Calculated properties

crystal & symmetry & functional & remark & VMo$_3$B$_4$–FeMo$_3$B$_4$ mixing energy (Pm endmembers as reference) [meV per atom] \\
\hline
monoclinic VFeMo$_6$B$_8$ & Cm, no. 8 & BEEF-vdW & doubtful: it includes the strain energy of another functional's geometry & 1.743 \\